{"formula": "van der Waals heterostructure of monolayer PtSe₂ on polar monolayer Al₂Se₃ (α-In₂Se₃ structure)", "case": "cells: 1×1 on 1×1, strained to fit: polar layer, polar-layer dipole: from away (initial) to toward PtSe₂ (final)", "xc": "rev-vdW-DF2", "remark": "not checked against measurements", "variation of the out-of-plane electrostatic potential step Δφ (upper vacuum minus lower vacuum) [V]": 3.521, "Δ[⟨φ⟩(PtSe₂ atoms) − ⟨φ⟩(polar-layer atoms)] [V]": 1.755}
{"formula": "van der Waals heterostructure of monolayer HfSe₂ on polar monolayer Ga₂Se₃ (α-In₂Se₃ structure)", "case": "cells: 1×1 on 1×1, strained to fit: polar layer, polar-layer dipole: from away (initial) to toward HfSe₂ (final)", "xc": "r2SCAN+rVV10", "remark": "not checked against measurements; rough, as the gap is nearly or fully closed", "variation of the out-of-plane electrostatic potential step Δφ (upper vacuum minus lower vacuum) [V]": 2.538}